Computed values

[r²SCAN+rVV10] bare Ta(110), surface Ta atom (bonded to 10 Ta, and to F of the adsorbate; 0.1 Å above the adsorbate-free surface's top heavy atom; one of 5 alike) beside reacted NF3 (split into N (on Ta) and 3 × F (on Ta)), coverage 0.81 per nm² (remark: other products may be lower): shortest bond length Ta-Ta = 2.75 Å, longest bond length Ta-Ta = 3.44 Å, bond length Ta-F (to the adsorbate) = 2.09 Å